DFT results

We ran HSE06 on r²SCAN+rVV10 geometries on a freestanding Hf0.5Zr0.5O2 membrane with (100) faces and 6 cation layers, derived from the polar oIII polymorph (Pca2_1) (polar axis c, Hf and Zr in alternate planes, with 2 NH3 taken up on each face per 26 Å² cell) (remark: not checked against measurements; sensitive to the arrangement of H; the k-mesh can miss a band edge) and found that its electron affinity from the bulk CBM at the negative polar surface is -0.49 eV.